First-principles data

With r²SCAN, we obtain for MgZr6In (P4/mmm, #123) an orbital-resolved DOS at EF for Zr 4d (eV⁻¹ per Zr atom) of 1.06, an orbital-resolved DOS at EF for In 5s (eV⁻¹ per In atom) of 0.012 and an orbital-resolved DOS at EF for In 5p (eV⁻¹ per In atom) of 0.15.

Calculations on ScAlSi (Cmcm, #63) with r²SCAN yield an orbital-resolved DOS at EF for Sc 3d (eV⁻¹ per Sc atom) of 0.49, an orbital-resolved DOS at EF for Al 3p (eV⁻¹ per Al atom) of 0.092 and an orbital-resolved DOS at EF for Si 3p (eV⁻¹ per Si atom) of 0.20.